Simulation summary

HSE06 hybrid DFT gives the La2CaO4 (001) surface in Pnma, #62 (terminated by O over O and Ca, from the bulk band edges) an electron affinity χ of 1.48 eV.